Calculated properties

Task: estimate the WC result for USb2 (space group P4/nmm).
Answer: net magnetic moment μ 0.00 μ_B/atom